DFT results

Within transition-state theory on optB88-vdW//r²SCAN+rVV10, pivalic acid adsorbed on bare Mo(110) surface (lateral cell area: 1.12 nm²) (remark: not checked against measurements) is found to have a Arrhenius activation energy of molecular desorption (250 °C) of 1.92 eV, a log10 of the rate constant of molecular desorption in s⁻¹ (150 °C) of -4.3, a log10 of the rate constant of molecular desorption in s⁻¹ (250 °C) of 0.1, a log10 of the rate constant of molecular desorption in s⁻¹ (350 °C) of 3.1 and a log10 of the rate constant of molecular desorption in s⁻¹ (450 °C) of 5.2.
WOCl4 adsorbed on a full inhibitor layer of butanethiol (bound by BuSH → C4H9* + S* + ½ H2; 2.7 per nm²), less one molecule per cell, on bare W(110) surface (lateral cell area: 1.48 nm²) was studied in transition-state theory on optB88-vdW//r²SCAN+rVV10 (remark: not checked against measurements; with estimated vibrations), where its Arrhenius activation energy of molecular desorption (400 °C) equals 3.44 eV, its log10 of the rate constant of molecular desorption in s⁻¹ (250 °C) equals -15.4, its log10 of the rate constant of molecular desorption in s⁻¹ (400 °C) equals -8.0 and its log10 of the rate constant of molecular desorption in s⁻¹ (550 °C) equals -3.3.
Within transition-state theory on rev-vdW-DF2//r²SCAN+rVV10, isopropoxodimethylaluminium adsorbed on a full inhibitor layer of acetic acid (bound by AcOH + OH* → C2H3O2* + H2O; 5.4 per nm²) on a-Al2O3 (7.2 OH/nm²) (lateral cell area: 1.11 nm²) (remark: not checked against measurements; one patch of a glass that a learned potential made; the reference layer relaxed to a lower form; the slab has a lower form; with estimated vibrations) is found to have a Arrhenius activation energy of molecular desorption (250 °C) of 1.20 eV, a log10 of the rate constant of molecular desorption in s⁻¹ (150 °C) of 8.5, a log10 of the rate constant of molecular desorption in s⁻¹ (250 °C) of 11.2 and a log10 of the rate constant of molecular desorption in s⁻¹ (350 °C) of 13.1.
Tetrakis(dimethylamido)titanium adsorbed on a full inhibitor layer of acetylacetone (enol) (bound by Hacac → C5H7O2* + ½ H2; 2.5 per nm²), less one molecule per cell, on bare Ru(0001) (1.57 nm² cell) was studied in transition-state theory on optB88-vdW//r²SCAN+rVV10 (remark: not checked against measurements; with estimated vibrations), where its Arrhenius activation energy of molecular desorption (250 °C) equals 0.95 eV, its log10 of the rate constant of molecular desorption in s⁻¹ (150 °C) equals 7.4, its log10 of the rate constant of molecular desorption in s⁻¹ (250 °C) equals 9.6 and its log10 of the rate constant of molecular desorption in s⁻¹ (350 °C) equals 11.1.
Triisobutylaluminium adsorbed on methylated a-SiO2 slab modeling SiOCH, bearing 2.8 Si-CH3 groups and 1.4 OH groups per nm² (lateral cell area: 1.45 nm²) was studied in transition-state theory on HSE06-D3(BJ)//r²SCAN+rVV10 (remark: not checked against measurements; crowded by its periodic images; one patch of a glass that a learned potential made; the slab may have a lower form), where its Arrhenius activation energy of molecular desorption (250 °C) equals 1.29 eV, its log10 of the rate constant of molecular desorption in s⁻¹ (150 °C) equals 4.6, its log10 of the rate constant of molecular desorption in s⁻¹ (250 °C) equals 7.5, its log10 of the rate constant of molecular desorption in s⁻¹ (350 °C) equals 9.5 and its log10 of the rate constant of molecular desorption in s⁻¹ (450 °C) equals 10.9.
Within transition-state theory on r²SCAN+rVV10, SiH4 adsorbed on Cl-terminated Si(100)-(2×1), one Cl per surface dimer atom (lateral cell area: 1.18 nm²) (remark: not checked against measurements) is found to have a Arrhenius activation energy of molecular desorption (250 °C) of 0.02 eV, a log10 of the prefactor of molecular desorption in s⁻¹ (250 °C) of 13.0, a log10 of the rate constant of molecular desorption in s⁻¹ (150 °C) of 12.8, a log10 of the rate constant of molecular desorption in s⁻¹ (250 °C) of 12.8, a log10 of the rate constant of molecular desorption in s⁻¹ (350 °C) of 12.9 and a log10 of the rate constant of molecular desorption in s⁻¹ (450 °C) of 12.8.
Methoxo(methyl)bis(methylcyclopentadienyl)hafnium adsorbed on a full inhibitor layer of aniline (bound by aniline + OH* → C6H6N* + H2O; 4.2 per nm²), less one molecule per cell, on a-HfO2 (6.7 OH/nm²) (lateral cell area: 1.19 nm²) was studied in transition-state theory on r²SCAN+rVV10 (remark: not checked against measurements; one patch of a glass that a learned potential made; with estimated vibrations), where its Arrhenius activation energy of molecular desorption (250 °C) equals 0.80 eV, its log10 of the prefactor of molecular desorption in s⁻¹ (250 °C) equals 18.8, its log10 of the rate constant of molecular desorption in s⁻¹ (150 °C) equals 9.2, its log10 of the rate constant of molecular desorption in s⁻¹ (250 °C) equals 11.1 and its log10 of the rate constant of molecular desorption in s⁻¹ (350 °C) equals 12.3.
(1,3-cyclohexadiene)(p-cymene)ruthenium adsorbed on a full inhibitor layer of acetic acid (bound by AcOH + NH2* → C2H3O2* + NH3; 4.3 per nm²), less one molecule per cell, on a-Si3N4 with an areal density of 4.3 per nm² for NH2 and 4.3 per nm² for NH (lateral cell area: 1.16 nm²) was studied in transition-state theory on HSE06-D3(BJ)//r²SCAN+rVV10 (remark: not checked against measurements; one patch of a glass that a learned potential made; the slab has a lower form; with estimated vibrations), where its Arrhenius activation energy of molecular desorption (250 °C) equals 0.93 eV, its log10 of the rate constant of molecular desorption in s⁻¹ (150 °C) equals 7.8, its log10 of the rate constant of molecular desorption in s⁻¹ (250 °C) equals 10.0 and its log10 of the rate constant of molecular desorption in s⁻¹ (350 °C) equals 11.4.
Within transition-state theory on rev-vdW-DF2//r²SCAN+rVV10, tricarbonyl(trimethylenemethane)ruthenium adsorbed on a full inhibitor layer of methanethiol (bound by MeSH → CH3S* + ½ H2; 6.1 per nm²), less one molecule per cell, on bare Cu(111) surface (lateral cell area: 1.48 nm²) (remark: not checked against measurements; with estimated vibrations) is found to have a Arrhenius activation energy of molecular desorption (250 °C) of 0.59 eV, a log10 of the rate constant of molecular desorption in s⁻¹ (150 °C) of 10.4, a log10 of the rate constant of molecular desorption in s⁻¹ (250 °C) of 11.8 and a log10 of the rate constant of molecular desorption in s⁻¹ (350 °C) of 12.7.
H2O adsorbed on a full inhibitor layer of 3-hexyne (bound by hexyne + H* → C6H11*; 3.0 per nm²) on hydroxylated monoclinic ZrO2(-111), with 4.5 bridging OH per nm² (1.33 nm² cell) was studied in transition-state theory on r²SCAN+rVV10 (remark: this method missed its lab check on layers' densities and losses), where its Arrhenius activation energy of molecular desorption (250 °C) equals 1.15 eV, its log10 of the prefactor of molecular desorption in s⁻¹ (250 °C) equals 16.9, its log10 of the rate constant of molecular desorption in s⁻¹ (150 °C) equals 3.1, its log10 of the rate constant of molecular desorption in s⁻¹ (250 °C) equals 5.8, its log10 of the rate constant of molecular desorption in s⁻¹ (350 °C) equals 7.6 and its log10 of the rate constant of molecular desorption in s⁻¹ (450 °C) equals 8.8.
Within transition-state theory on r²SCAN+rVV10, HfI4 adsorbed on a-TiO2 (4.1 OH/nm²) (lateral cell area: 1.46 nm²) (remark: not checked against measurements; one patch of a glass that a learned potential made) is found to have a Arrhenius activation energy of molecular desorption (250 °C) of 2.13 eV, a log10 of the prefactor of molecular desorption in s⁻¹ (250 °C) of 18.6, a log10 of the rate constant of molecular desorption in s⁻¹ (150 °C) of -6.8, a log10 of the rate constant of molecular desorption in s⁻¹ (250 °C) of -2.0, a log10 of the rate constant of molecular desorption in s⁻¹ (350 °C) of 1.3 and a log10 of the rate constant of molecular desorption in s⁻¹ (450 °C) of 3.7.
(1-ethyl-1,4-cyclohexadiene)(ethylbenzene)ruthenium adsorbed on a full inhibitor layer of bis(dimethylamino)dimethylsilane (bound by SiMe2(NMe2)2 → SiC4H12N* + C2H6N*; 1.1 per nm²) on TiN(100) (clean surface) (lateral cell area: 1.78 nm²) was studied in transition-state theory on optB88-vdW//r²SCAN+rVV10 (remark: not checked against measurements; its electronic state is in doubt; with estimated vibrations), where its Arrhenius activation energy of molecular desorption (250 °C) equals 0.86 eV, its log10 of the rate constant of molecular desorption in s⁻¹ (150 °C) equals 8.8, its log10 of the rate constant of molecular desorption in s⁻¹ (250 °C) equals 10.8 and its log10 of the rate constant of molecular desorption in s⁻¹ (350 °C) equals 12.1.
Within transition-state theory on optB88-vdW//r²SCAN+rVV10, H2 adsorbed on amorphous WO3 with 4.1 OH per nm² (a model of tungsten's native oxide), carrying the product of Mo(CO)6 → Mo(CO)5* + CO (1.46 nm² cell) (remark: not checked against measurements; one patch of a glass that a learned potential made; the precursor's own reaction is doubtful) is found to have a Arrhenius activation energy of molecular desorption (250 °C) of 0.06 eV, a log10 of the rate constant of molecular desorption in s⁻¹ (150 °C) of 12.1, a log10 of the rate constant of molecular desorption in s⁻¹ (250 °C) of 12.3, a log10 of the rate constant of molecular desorption in s⁻¹ (350 °C) of 12.4 and a log10 of the rate constant of molecular desorption in s⁻¹ (450 °C) of 12.4.
MoO2Cl2 adsorbed on a full inhibitor layer of aniline (bound by aniline + OH* → C6H6N* + H2O; 4.3 per nm²) on a-InGaZnO4 (6.9 OH/nm²) (lateral cell area: 1.16 nm²) was studied in transition-state theory on r²SCAN+rVV10 (remark: not checked against measurements; one patch of a glass that a learned potential made; the slab has a lower form; with estimated vibrations), where its Arrhenius activation energy of molecular desorption (400 °C) equals 0.48 eV, its log10 of the prefactor of molecular desorption in s⁻¹ (400 °C) equals 16.4, its log10 of the rate constant of molecular desorption in s⁻¹ (250 °C) equals 11.7 and its log10 of the rate constant of molecular desorption in s⁻¹ (400 °C) equals 12.8.